DFT results

* copper aluminium disulphide (CuAlS2) (No. 33), beryllium incorporated on the aluminum sublattice (BeAl): a hydrogen-like model (on r2SCAN+rVV10's band mass) (remark: a hydrogen-like estimate) acceptor level above the VBM 0.23 eV, ionization energy of the deepest defect level, measured from the nearer band edge 0.23 eV
* LuTi7N8 (No. 225): r2SCAN bulk modulus B 278 GPa
* Sc7C5 (C2/m): r2SCAN density 3.65 g/cm³, E_compound − E_competing phases 83 meV atom⁻¹, cohesive energy per atom 6.07 eV/atom, electronic DOS g(E_F) 0.40 per eV per atom
* CoRh2S4 (No. 12): r2SCAN+rVV10 shear modulus of elasticity 88 GPa, Young's modulus 223 GPa